Calculated properties

crystal & system & method & remark & result \\
\hline
low-density amorphous InGaZnO$_{4}$ (5.53 g/cm³) & O atom (bonded to 2 In, 1 Ga and 1 Zn; 3.30 Å from the defect) at an O vacancy (charge +2; the missing O was bonded to 2 In and 1 Ga; nearest metals In at 2.2 Å, Ga at 2.3 Å, In at 2.4 Å, In at 3.3 Å and Ga at 3.6 Å) & HSE06 on r²SCAN geometries & such values missed their lab check; a learned potential made the glass; the sign means little, as η is near 1 & ¹⁷O quadrupolar coupling constant C_Q -3.03 MHz \\
a-InGaZnO (In:Ga:Zn = 2:2:1) & O atom (bonded to 1 In, 1 Ga and 2 Zn; 3.24 Å from the defect) at interstitial H (charge -1; as a hydroxyl; nearest metals Zn at 2.5 Å, Ga at 2.5 Å, In at 2.7 Å, Ga at 2.8 Å and Ga at 2.8 Å) & LAK on r²SCAN geometries & such values missed their lab check; a learned potential made the glass; metals trap two of the electrons, and in HSE06 such forms are almost never as stable as charge +1 & ¹⁷O quadrupolar coupling constant C_Q -1.88 MHz \\
a-In-Ga-O (cation ratio In:Ga = 1:2) & O atom (bonded to 1 In and 2 Ga; 2.98 Å from the defect) at interstitial H (charge -1; as H on metal; nearest metals Ga at 1.5 Å, Ga at 2.2 Å, Ga at 2.8 Å, Ga at 3.1 Å and Ga at 3.7 Å) & HSE06 on r²SCAN geometries & such values missed their lab check; a learned potential made the glass; usually not the lowest form at this charge; includes a lasting rearrangement of the glass & ¹⁷O quadrupolar coupling constant C_Q 4.21 MHz \\
a-In-Ga-O (cation ratio In:Ga = 1:5) & O atom (bonded to 3 Ga; 3.45 Å from the defect) at interstitial H (charge -1; as a hydroxyl; nearest metals Ga at 2.5 Å, Ga at 2.5 Å, Ga at 2.7 Å, Ga at 3.0 Å and Ga at 3.1 Å) & DFT (r2SCAN) & such values missed their lab check; a learned potential made the glass; metals trap two of the electrons, and in HSE06 such forms are almost never as stable as charge +1; includes a lasting rearrangement of the glass & ¹⁷O quadrupolar coupling constant C_Q 4.20 MHz; quadrupolar asymmetry 0.35 \\
amorphous In-Ga-Zn oxide (In:Ga:Zn = 5:1:6) & O atom (bonded to 1 In and 3 Zn; 3.11 Å from the defect) at an O vacancy holding one H (charge +1; as H on metal; the missing O was bonded to 2 In and 2 Zn; nearest metals Zn at 2.0 Å, In at 2.3 Å, Zn at 2.4 Å, In at 2.5 Å and Zn at 2.9 Å) & HSE06 on r²SCAN geometries & such values missed their lab check; a learned potential made the glass & ¹⁷O quadrupolar coupling constant C_Q 2.05 MHz \\
amorphous In-Ga-Zn oxide (In:Ga:Zn = 2:1:2) & O atom (bonded to 3 In and 1 Ga; 3.00 Å from the defect) at an O vacancy (charge +2; the missing O was bonded to 2 In, 1 Ga and 1 Zn; nearest metals Zn at 2.0 Å, Ga at 2.4 Å, In at 2.4 Å, In at 2.4 Å and Zn at 3.2 Å) & HSE06 on r²SCAN geometries & such values missed their lab check; a learned potential made the glass; includes a lasting rearrangement of the glass & ¹⁷O quadrupolar coupling constant C_Q -0.93 MHz \\
a-InGaZnO (In:Ga:Zn = 1:4:1) & O atom (bonded to 2 Ga and 1 Zn; 1.58 Å from the defect) at an O vacancy holding two H (charge +2; as one H on metal and a hydroxyl; the missing O was bonded to 1 In and 2 Ga; nearest metals Ga at 1.6 Å, Ga at 2.0 Å, In at 2.6 Å, Ga at 3.2 Å and Ga at 3.3 Å) & HSE06 on r²SCAN geometries & such values missed their lab check; a learned potential made the glass & ¹⁷O quadrupolar coupling constant C_Q 3.88 MHz \\
a-In-Ga-O (cation ratio In:Ga = 1:1) & O atom (bonded to 2 In and 1 Ga; 1.60 Å from the defect) at interstitial H (charge +1; as a hydroxyl; nearest metals Ga at 2.5 Å, Ga at 2.7 Å, In at 2.7 Å, In at 2.7 Å and Ga at 2.8 Å) & DFT (r2SCAN) & such values missed their lab check; a learned potential made the glass & ¹⁷O quadrupolar coupling constant C_Q 2.96 MHz; quadrupolar asymmetry 0.89 \\
a-Ga-Zn-O (cation ratio Ga:Zn = 1:2) & O atom (bonded to 2 Ga and 1 Zn; 3.54 Å from the defect) at interstitial H (charge -1; as a hydroxyl; nearest metals Ga at 2.3 Å, Zn at 2.4 Å, Ga at 2.7 Å, Ga at 2.8 Å and Zn at 2.9 Å) & DFT (r2SCAN) & such values missed their lab check; a learned potential made the glass; metals trap two of the electrons, and in HSE06 such forms are almost never as stable as charge +1 & ¹⁷O quadrupolar coupling constant C_Q 5.46 MHz; quadrupolar asymmetry 0.36 \\
a-InGaZnO (In:Ga:Zn = 4:2:3) & O atom (bonded to 1 In, 1 Ga and 2 Zn at 1.85 to 2.24 Å), pristine, quenched model 5 & DFT (r2SCAN) & such values missed their lab check; a learned potential made the glass & ¹⁷O quadrupolar coupling constant C_Q -2.40 MHz; quadrupolar asymmetry 0.52 \\
a-InGaZnO (In:Ga:Zn = 1:3:6) & O atom (bonded to 2 Ga and 1 Zn; 3.57 Å from the defect) at interstitial H (charge -1; as H on metal; nearest metals Ga at 1.6 Å, Zn at 1.9 Å, Zn at 2.6 Å, Ga at 2.7 Å and Ga at 3.1 Å) & LAK on r²SCAN geometries & such values missed their lab check; a learned potential made the glass; usually not the lowest form at this charge & ¹⁷O quadrupolar coupling constant C_Q 3.49 MHz \\
amorphous-phase Ga$_{2}$O$_{3}$ & O atom (bonded to 3 Ga; to 4 Ga without the defect; 3.00 Å from the defect) at an O vacancy (charge 0; the missing O was bonded to 3 Ga; nearest metals Ga at 1.6 Å, Ga at 1.6 Å, Ga at 3.0 Å, Ga at 3.1 Å and Ga at 3.8 Å) & DFT (r2SCAN) & such values missed their lab check; a learned potential made the glass & ¹⁷O quadrupolar coupling constant C_Q 5.24 MHz; quadrupolar asymmetry 0.41 \\
amorphous In-Zn oxide (In:Zn = 5:1) & O atom (bonded to 3 In; 1.88 Å from the defect) at interstitial H (charge +1; as a hydroxyl; nearest metals In at 2.6 Å, In at 2.7 Å, In at 2.9 Å, In at 3.0 Å and In at 3.2 Å) & DFT (r2SCAN) & such values missed their lab check; a learned potential made the glass & ¹⁷O quadrupolar coupling constant C_Q -2.89 MHz; quadrupolar asymmetry 0.76 \\
a-In-Ga-O (cation ratio In:Ga = 3:1) & O atom (bonded to 4 In; 3.43 Å from the defect) at an O vacancy (charge +2; the missing O was bonded to 3 In and 1 Ga; nearest metals Ga at 1.9 Å, In at 2.3 Å, In at 2.5 Å, In at 2.5 Å and In at 3.4 Å) & DFT (r2SCAN) & such values missed their lab check; a learned potential made the glass; includes a lasting rearrangement of the glass & ¹⁷O quadrupolar coupling constant C_Q 2.79 MHz; quadrupolar asymmetry 0.84 \\
a-InGaZnO (In:Ga:Zn = 1:3:2) & O atom (bonded to 1 In, 1 Ga and 2 Zn; to 1 Ga and 2 Zn without the defect; 3.69 Å from the defect) at an O vacancy holding one H (charge -1; as H on metal; the missing O was bonded to 2 Ga and 1 Zn; nearest metals Zn at 1.9 Å, Ga at 2.0 Å, Ga at 2.7 Å, Ga at 3.2 Å and In at 3.4 Å) & DFT (r2SCAN) & such values missed their lab check; a learned potential made the glass; metals trap two of the electrons, and in HSE06 such forms are almost never as stable as charge +1 & ¹⁷O quadrupolar coupling constant C_Q 2.04 MHz; quadrupolar asymmetry 0.54 \\
a-InGaZnO (In:Ga:Zn = 2:1:1) & O atom (bonded to 4 In at 2.08 to 2.47 Å), pristine, quenched model 1 & LAK on r²SCAN geometries & such values missed their lab check; a learned potential made the glass & ¹⁷O quadrupolar coupling constant C_Q 2.52 MHz \\